Simulation summary

HSE06 gives F6 Ni1 Pb2 in P-3m1 a hole effective mass mh* harmonically averaged over directions of 3.816 m0 and a largest single-site spin moment (m_max) of 1.786 Bohr magnetons.
HISS+SOC predicts that Ta4Ga3Al in Pmm2 (+1.5% uniaxial strain along [001]) has a computed electronic band gap of 0.0 eV.